First-principles data

Ti3MoRh (space group I4mm) | DFT (r2SCAN) | density ρ 7.35 g/cc | ΔE vs. competing phases 35 meV per atom | cohesion energy 5.44 eV per atom | DOS at E_F 1.07 per eV per atom
Hf4Ni3P8 (space group P-4m2) | DFT (r2SCAN) | density ρ 8.53 g/cc | ΔE vs. competing phases 34 meV per atom | cohesion energy 5.40 eV per atom | DOS at E_F 0.28 per eV per atom
Ga3AlSb4 (space group P-43m) | r2SCAN+rVV10 | density ρ 5.24 g/cc | ΔE vs. competing phases 2 meV per atom | cohesion energy 3.21 eV per atom
Na2SiO3 (space group Cmc21) | DFT (r2SCAN) | density ρ 2.65 g/cc | ΔE vs. competing phases -46 meV per atom | cohesion energy 5.11 eV per atom; vs measured: density = 2.61 g/cm³ (orthorhombic, 293 K)
ZnTiN2 (space group Pna21) | DFT (r2SCAN) | density ρ 4.90 g/cc | ΔE vs. competing phases -57 meV per atom | cohesion energy 5.00 eV per atom
Sb8Te9 (space group R-3m) | r2SCAN+rVV10 | density ρ 6.37 g/cc | ΔE vs. competing phases -2 meV per atom | cohesion energy 2.76 eV per atom | DOS at E_F 0.01 per eV per atom
Mn3Ga4 (space group C2/m) | DFT (r2SCAN) | density ρ 6.78 g/cc | ΔE vs. competing phases 65 meV per atom | cohesion energy 3.15 eV per atom | DOS at E_F 0.41 per eV per atom
Fr2K4Co2O5 (space group P42/mnm) | r2SCAN+rVV10 | density ρ 4.95 g/cc
K2PbO2 (space group P-1) | r2SCAN+rVV10 | density ρ 4.84 g/cc | ΔE vs. competing phases -8 meV per atom | cohesion energy 3.56 eV per atom
Sr2AuSb (space group Fm-3m) | vdW-DF-cx | density ρ 6.97 g/cc | ΔE vs. competing phases -14 meV per atom
Fe3Ir2 (space group C2/m) | DFT (r2SCAN) | density ρ 14.09 g/cc | ΔE vs. competing phases 99 meV per atom | cohesion energy 5.74 eV per atom | DOS at E_F 0.61 per eV per atom
Sr5Ga6O14 (space group P21/c) | DFT (r2SCAN) | density ρ 4.93 g/cc | ΔE vs. competing phases 4 meV per atom | cohesion energy 5.19 eV per atom
Ti5Sn3 (space group P63/mcm) | DFT (r2SCAN) | density ρ 6.51 g/cc | ΔE vs. competing phases -1 meV per atom | cohesion energy 4.54 eV per atom | DOS at E_F 0.67 per eV per atom
KBaBr3 (space group R-3) | DFT (r2SCAN) | density ρ 3.23 g/cc | ΔE vs. competing phases 54 meV per atom | cohesion energy 3.64 eV per atom
Ca3Mn3N5 (space group P-1) | DFT (r2SCAN) | density ρ 4.01 g/cc | ΔE vs. competing phases 47 meV per atom | cohesion energy 4.49 eV per atom
LaMn2Si2 (space group I4/mmm) | DFT (PBEsol) | density ρ 6.14 g/cc | ΔE vs. competing phases 22 meV per atom | DOS at E_F 0.65 per eV per atom